Computed values

With r²SCAN, we obtain for Ti<sub>3</sub>N in Cmmm (fixed Ti<sub>3</sub>O cell) an electrical resistivity at 300 K of 26.8 μΩ cm.